compound & system & method & remark & IR intensity per cell with the field normal to the surface [km/mol] \\
\hline
fully H-covered Si(111) surface (one terminal H per first-layer Si) & band of the antisymmetric deformation of CH3 bonded to N (mixed with the umbrella of CH3 bonded to N; the lower in wavenumber of 2 such; 3 modes per cell) at the reacting site after the step Si-H* + Hf(NEtMe)4 → Si-Hf(NEtMe)3* + HNEtMe, 1.2 nm² supercell & r2SCAN+rVV10 & not checked against measurements; this method's intensities are noisy on Si and Ge, and weak ones by twofold or more; the product may have lower forms & 8.0 \\